Within rev-vdW-DF2, a 2D sheet of W₂S₃Se (Pmn2₁) (layer count 2) (remark: doubtful) is found to have an ionization potential of 4.98 eV.
A 2D sheet of Ga₃Te₂Se was studied in DFT-HSE06, where its ionization potential equals 5.61 eV.
A (111)-oriented film of calcium difluoride (CaF₂) (approx. thickness 13 Å, Cl instead of the outermost F) was studied in HSE06@PBE, where its ionization potential equals 9.60 eV.
Within HSE06@PBE, the (010) facet of InGa₂P₃ (Imm2) (thickness t = 17.7 Å) is found to have an ionization potential of 5.68 eV.
A 2D sheet of In₃Ga₃Se₂Te₄ (Cm) (1L) was studied in DFT (LDA) (remark: doubtful), where its ionization potential equals 5.39 eV.
The (100) surface of Cd2SSe (P4/nmm) (8.0 Å film) was studied in DFT (LDA), where its ionization potential equals 5.56 eV.
The (001) facet of rutile germanium(IV) oxide (P4₂/mnm) (thickness t = 8.7 Å) was studied in DFT-PBEsol, where its ionization potential equals 7.04 eV.
Within HSE06@PBE, the (001) facet of rocksalt magnesium monosulfide (thickness t = 13.1 Å) is found to have an ionization potential of 6.20 eV.